DFT results

Q: What does r²SCAN give for triclinic Ta<sub>2</sub>Cu<sub>3</sub>O<sub>8</sub> in P-1, No. 2?
A: The K<sub>0</sub> is 126 GPa.

Q: What does r²SCAN give for AgMgInSe3 in Cm?
A: The K<sub>0</sub> is 49 GPa.

Q: What does r2SCAN+rVV10 give for Sr2TeBr2 in P-3m1?
A: The K<sub>0</sub> is 29 GPa.

Q: What does r²SCAN give for monoclinic PtNiSi<sub>2</sub> in P2<sub>1</sub>/m, No. 11?
A: The K<sub>0</sub> is 188 GPa.